First-principles data

[LC-ωPBE-D3(BJ)/SMD//B3LYP-D4] the aqueous reaction Si(CH3)(OSiH3)3 + NH2OH → Si(CH3)(ONH2)(OSiH3)2 + SiH3(OH), undissociated molecules at 1 mol/L in pure water, no explicit solvent (remark: checked against only a few measurements): ΔG of reaction (25 °C) = 20.9 kJ/mol
[r²SCAN ΔSCF] amorphous InGaZnO4 of low density (5.53 g/cm³), Zn atom (neighbours O at 1.96, 1.96, 1.96, 2.06 and 2.50 Å; nearest metal Ga at 2.95 Å), defect-free, quenched sample 8 (remark: not checked against measurements; a learned potential made the glass): Zn 2p chemical shift in binding energy, referenced to the average of all Zn sites in the defect-free film = -0.33 eV
[r²SCAN+rVV10] polar orthorhombic ZrO₂ (space group 29) with a cation-site Te fraction of 3.12%, relaxed lattice parameters and positions (zero stress), one Zr₃₁TeO₆₄ SQS, no configurational averaging (remark: not checked against measurements): bulk modulus K (VRH) = 208 GPa, GH = 107 GPa
[r²SCAN+rVV10//rev-vdW-DF2] elementary step Al(CH₃)₂Cl* → Al(CH₃)Cl* + CH₃* on Al₃Sc(111) with mixed Al/Sc termination (remark: the same calculation in rev-vdW-DF2 missed its lab check): ETS − EIS, with the adsorbed reactant as initial state = 0.39 eV, transition-state energy referenced to the vapor-phase reactant = -1.11 eV
[ωB97M-V/C-PCM//B3LYP-D4] the aqueous cleavage of the Ga-N bond of Ga(OH)2(H2O)-NH2 (a cluster model of GaN) by HF, 3 further explicit waters, etchant at 1 mol/L, a path on which the metal first binds the new group (remark: this method missed its lab check; the metal has fewer neighbors than in many solids, so may react far more easily than its film; the metal may hold too few waters; ωB97M-V's barriers on metals are below measured ones): ΔG‡(25 °C, largest rise from reactants or any earlier minimum) = 40.1 kJ/mol, lg(k/s⁻¹) per bond from Eyring theory at 25 °C and c(etchant) = 1 mol/L = 5.8
[PBEsol ΔSCF on r²SCAN geometries] Ru(0001)/a-HfO₂/Ru(0001), Ru atom (bonded to 1 O at 2.17 Å, 9 Ru at 2.62 to 2.75 Å and 1 Hf at 3.57 Å; in the electrode's outer plane) in a stack (remark: atoms' shifts narrowly missed their lab check; one small model of the interface; the stack has a lower, rebuilt form): Ru 3d binding energy relative to gas-phase RuO₄ (solid referenced to the Fermi level, gas to the vacuum level) = -14.79 eV, XPS binding-energy shift of Ru 3d referenced to the average line in the electrode's interior = -0.21 eV, ΔEB(Ru 3d, initial state) relative to the electrode interior mean = -0.10 eV, final-state (screening) contribution to the Ru 3d binding-energy shift, referenced to the electrode-interior average = -0.11 eV
[DD-r²SCAN] alpha-quartz SiO₂ in #154, Zn substitutional on Si, total magnetization (μB): 1 for q = +1, 0 for q = 0, metastable minimum for q = +1 (remark: it has rearranged away from the named sites; the same atoms are lower as another defect; such values missed their lab check): energy released on relaxing charge state +1 from the equilibrium geometry of charge state 0 to its own = 1.58 eV, energy released on relaxing charge state 0 from the equilibrium geometry of charge state +1 to its own = 2.01 eV
[r²SCAN + a Boltzmann size-effect model] AgCa in #63, J ⟂ [11̄0] within the (111) surface plane, single crystal, Fuchs-Sondheimer-type diffuse surfaces with p = 0 (remark: not checked against measurements; its bulk resistivity comes from a calculation that missed its lab check): electrical resistivity at T = 295 K for a square cross-section interconnect line with 5 nm width = 41.3 uOhm cm, electrical resistivity at T = 295 K for a square cross-section interconnect line with 10 nm width = 25.9 uOhm cm, electrical resistivity at T = 295 K for a square cross-section interconnect line with 20 nm width = 18.0 uOhm cm
[RPBE//rev-vdW-DF2] splitting of chemisorbed SiHBr₂ into adsorbed SiBr₂ and a hydrogen adatom on Si-terminated NbSi₂(101̄2) (remark: not checked against measurements): ΔE of reaction with adsorbates at infinite separation = -0.18 eV
[r²SCAN+rVV10//rev-vdW-DF2] CH₂C(O)CHC(CH)O(ads) on Co(0001) (remark: the same calculation in rev-vdW-DF2 missed its lab check; its magnetic state may differ from rev-vdW-DF2's): ΔE_form with CH₄, H₂O and H₂ gases as the energy reference = 6.07 eV
[rev-vdW-DF2] atomic nitrogen adsorbed as a layer on Ir(211), surface cell area 1.09 nm² (remark: the surface itself rearranges): average formation energy per adsorbate at a coverage of 11.0 nm⁻², relative to gas-phase N₂ = 0.22 eV, average formation energy per adsorbate at a coverage of 13.7 nm⁻², relative to gas-phase N₂ = 0.51 eV, average formation energy per adsorbate at a coverage of 16.4 nm⁻², relative to gas-phase N₂ = 0.75 eV, average formation energy per adsorbate at a coverage of 17.4 nm⁻², relative to gas-phase N₂ = 0.81 eV
[PBE0-D3(BJ)//ωB97X-D3(BJ)] the gas-phase ion-pair formation e⁻ + ZrH2F → ZrH2⁺ + F⁻ + e⁻ (remark: not checked against measurements): thermodynamic threshold (T = 0 K) = 10.55 eV
[r²SCAN+rVV10 with HSE06 band edges] galena (PbS), Ta interstitial (remark: a lower state may be missing; a further charge may be stable; this method missed its lab check): most positive thermodynamically stable charge state = 5 e, lower end of the stable charge-state range = 0.00 e
[r²SCAN with semicore states] amorphous In-Ga-Zn oxide (In:Ga:Zn = 5:1:3), O atom (bonded to 3 In and 1 Zn at 1.97 to 2.31 Å), defect-free, quenched sample 3 (remark: such values missed their lab check; a learned potential made the glass): nuclear quadrupole coupling constant C_Q of ¹⁷O = -1.71 MHz
[DFT-r2SCAN] amorphous oxide with a metal composition of In:Ga:Zn = 2:1:2, O atom (bonded to 2 In and 2 Zn; 3.28 Å from the defect) at interstitial H (charge -1; as H on metal; nearest metals Ga at 1.7 Å, In at 1.9 Å, In at 3.0 Å, Ga at 3.0 Å and In at 3.2 Å) (remark: such values missed their lab check; a learned potential made the glass; usually not the lowest form at this charge): nuclear quadrupole coupling constant C_Q of ¹⁷O = -1.79 MHz, quadrupolar asymmetry = 0.27
[rev-vdW-DF2] O-site Cl in free-standing BiOCl single layer: q at EF = E_VBM + Eg/2 = 1 e
[r²SCAN with HSE06 band edges] WO₃ in #14, Zr substitutional on W (remark: such peaks were too low in GaN): peak emission energy Eem for electron capture at charge -1 (if radiative) = 0.93 eV
[r²SCAN + T-matrix and Boltzmann transport] 4H-SiC, Ti substitutional on Si, polytype 4H, Si_k site, neutral charge state, directional average (remark: this method missed its lab check): defect concentration giving ΔκL/κL,0 = −10% at 300 K = 7.1e+18 cm⁻³, defect concentration giving ΔκL/κL,0 = −50% at 300 K = 1.5e+20 cm⁻³
[rev-vdW-DF2] Sb on In's site beside a vacancy of Se in free-standing monolayer InSe (remark: such values missed their lab check): (0/-1) acceptor level above the valence band = 1.29 eV, (0/-1) acceptor level below the conduction band = 0.17 eV, vacuum-referenced (0/-1) charge transition level = -4.86 eV, (-1/-2) double acceptor level above the valence band = 1.96 eV, (-1/-2) double acceptor level below the conduction band = -0.50 eV, vacuum-referenced (-1/-2) charge transition level = -4.20 eV
[rev-vdW-DF2] Al(CH3)2Cl2 adsorbed on Al/Ni-terminated NiAl(110) (remark: this method missed its lab check): ΔE_form (ref. Al(s), CH₄(g), HCl(g), H₂(g)) = -2.00 eV
[B2GP-PLYP-D3(BJ)//ωB97X-D3(BJ)] loss of a neutral Cu atom on electron ionization of gaseous Cu(OH) to leave OH⁺ and 2 free electrons (remark: not checked against measurements): thermodynamic threshold (T = 0 K) = 16.05 eV
[transition-state theory on optB88-vdW//r²SCAN+rVV10] amorphous Ta2O5 with 4.7 OH per nm², reaction O-H* + Ru(EtCp)2 → O-Ru(EtCp)* + EtCpH (Ru(EtCp)2 = bis(ethylcyclopentadienyl)ruthenium) at a full inhibitor layer of aniline (bound by aniline + OH* → C6H6N* + H2O; 3.9 per nm²), less one molecule per cell,, 1.27 nm² cell, gas at 10 Pa (remark: not checked against measurements; crowded by its periodic images; from a constrained structure, not a true saddle; one patch of a glass that a learned potential made; the slab has a lower form; with estimated vibrations): Arrhenius parameter Ea for the rate constant from the adsorbed state at 250 °C = 0.99 eV, common logarithm of the forward reaction rate coefficient (per second, from the adsorbed state) at 250 °C = 2.5, log10 of the one-way (forward) rate per site in s⁻¹ at 250 °C, with no reverse reaction = -3.6
[rev-vdW-DF2] clean (0001) face of α-phase Al₂O₃, band of the antisymmetric N-C stretch of CH3 bonded to N (mixed with the skeletal bend at Al bonded to N and three O; one mode per cell) at the reacting site after the step SiMe3(NMe2) → SiMe3* + NMe2*, cell area 1.4 nm² (remark: not checked against measurements; the product may have lower forms): IIR per cell (E ⊥ surface) = 0.0 km/mol
[DFT (LDA)] AlN in the NaCl (B1) structure containing 4.17% beryllium and 4.17% hafnium on the metal sites, relaxed lattice parameters and positions (zero stress), one Al₄₄Be₂Hf₂N₄₈ SQS, no configurational averaging (remark: the same calculation in r2SCAN+rVV10 missed its lab check): energy difference from the wurtzite phase, E − E_wurtzite = 195.4 meV per formula unit
[ωB97M-V//ωB97X-D3(BJ)] the gas-phase dissociative ionization e⁻ + EtOH → CH3CHOH + H⁺ + 2 e⁻, parent molecule: ethanol: thermodynamic threshold (T = 0 K) = 17.43 eV
[ωB97M-V//r²SCAN+rVV10 with a CCSD(T) cluster correction] Si0.5Ge0.5(100)-(2×1), with one H on each dimer atom, reaction Ge-H* + SiHCl3 → Ge-Cl* + SiH2Cl2, 1.22 nm² cell (remark: r2SCAN+rVV10 missed its lab check on barriers; one random arrangement of the alloy): transition-state energy relative to the separated reactants = 1.30 eV
[r²SCAN-D4//ωB97X-D3(BJ)] the gas-phase reaction MoCl5 + cyclo[CH2SiH2CH2SiH2] → Mo(CH2SiH2CH2SiH2Cl)Cl4, second reactant: a molecular model of a carbosilane ring of two Si; surface modeled: a low-k organosilicate (remark: not checked against measurements): ΔH_rxn at 298 K = -113.0 kJ/mol
[r²SCAN-D4//PBE0-D3(BJ)] the gas-phase reaction PdCp2 + H2O → PdCp(OH) + CpH (remark: not checked against measurements; the saddle lies below the separated products; a ground state's spin is unsure; the barrier from the reactants' complex may be much higher): enthalpy of activation, ΔH‡, at T = 298 K for a single step, with separated reactants as the zero of enthalpy = 91.6 kJ/mol
[ωB97M-V//ωB97X-D3(BJ)] gas-phase dissociation Se(NH2)(OiPr) → Se(NH2) + OiPr (remark: not checked against measurements): bond strength (BDE, 0 K) = 2.25 eV
[B2GP-PLYP-D3(BJ)//ωB97X-D3(BJ)] gaseous Ru(CO), name: carbonylruthenium (remark: not checked against measurements; spin-contaminated): EA (adiabatic) = 1.07 eV, vertical detachment energy of the anion = 1.10 eV
[DFT-r2SCAN] Mg/Ta co-substituted wurtzite AlN with cation-site fractions of 16.7% Mg and 8.33% Ta, (0001) film, εxx = εyy = +3%, single SQS cell (Al₃₆Mg₈Ta₄N₄₈), single ferroelectric domain (remark: the same calculation in r2SCAN+rVV10 missed its lab check): piezoelectric charge constant d33,f of a clamped film, perpendicular to the film plane = 13.31 pm/V
[RPBE ΔSCF on r²SCAN+rVV10 geometries] bare Mo(110) slab, C atom (bonded to H, 2 C and Ru, and to Mo of the surface; C-C 1.42 to 1.51 Å, C-Ru 2.23 Å, C-surface Mo 2.19 Å) of intact adsorbed (benzene)(1,3-cyclohexadiene)ruthenium, 0.89 nm⁻² coverage (remark: not checked against measurements; partly dissociated, with a bond stretched by over 18%): core-level C 1s binding-energy shift (relative to C bonded to H, 2 C and Ru in gaseous Ru(C6H6)(chd), 1.42, 1.43 and 2.13 Å from its heavy neighbours, after adding the adsorbate-free surface's work function) = -0.38 eV